{"formula": "low-density amorphous InGaZnO4 (5.24 g/cm³)", "case": "O atom (bonded to 1 In, 1 Ga and 2 Zn; to 1 In, 1 Ga and 1 Zn without the defect; 2.79 Å from the defect) at an O vacancy (charge +2; the missing O was bonded to 1 In, 1 Ga and 1 Zn; nearest metals In at 1.8 Å, Zn at 2.1 Å, Ga at 2.5 Å, Zn at 2.8 Å and Zn at 3.1 Å)", "xc": "HSE06 on r2SCAN geometries", "remark": "such values missed their lab check; a learned potential made the glass; includes a lasting rearrangement of the glass", "quadrupole coupling C_Q of ¹⁷O [MHz]": -2.81}
{"formula": "hydroxylated (101) face of α-cristobalite SiO2 with 4.9 OH nm⁻² present as single silanols", "case": "band of the antisymmetric C-H stretch of CH2 bonded to C and Si (mixed with the antisymmetric C-H stretch of CH2 bonded to two C; one mode per cell) at the reacting site after the step O-H* + Si(nPr)(OMe)3 → O-Si(nPr)(OMe)2* + MeOH, 1.6 nm² cell", "xc": "rev-vdW-DF2", "remark": "such values missed their lab check in r2SCAN+rVV10; the product may have lower forms", "harmonic wavenumber [cm-1]": 2954}
{"formula": "hydroxylated monoclinic HfO2(-111), with 2.3 terminal OH and 2.3 bridging OH per nm²", "case": "surface O atom (bonded to 2 H and Hf; donating an H bond to O; 0.1 Å above the adsorbate-free surface's top heavy atom) beside intact adsorbed AlEt3, coverage 0.76 per nm²", "xc": "HSE06 ΔSCF on r2SCAN+rVV10 geometries", "remark": "its lab check passed, but had no case like this; a bond of the surface opens", "core-level O 1s binding energy (from the vacuum level of the adsorbate-free surface, calibrated to one measured line) [eV]": 538.61, "core-level O 1s binding-energy shift (relative to the substrate's own line) [eV]": 3.42}